According to HSE06 hybrid DFT, a random alloy of Sc2GeSiO7 [C2/m] has a computed band gap with spin-orbit coupling of 6.43 eV, a computed least direct gap of 6.62 eV and a computed gap bowing of 0.12 eV. At the r²SCAN with HSE06 band edges level, interstitial H in PbTi2O6 [C2/m] shows a transition level below conduction band (+1/0) of 0.01 eV.